Within PBEsol+SOC, RhV (Cmmm, #65) (biaxial ε$_{∥}$ = +1.5%, (100) plane) is found to have a theoretical bandgap of 0.00 eV.

Within GW (G0W0 from r²SCAN), hafnium germanate (Cmmm, #65) (biaxial ε$_{∥}$ = +3%, (001) plane) is found to have a theoretical bandgap of 3.56 eV.

Within r²SCAN+SOC, ordered Hf$_{0.5}$Ti$_{0.5}$Ir (Imma, #74) is found to have a theoretical bandgap of 0.00 eV.

CdInPSe (R3m, #160) was studied in HISS, where its theoretical bandgap equals 1.69 eV.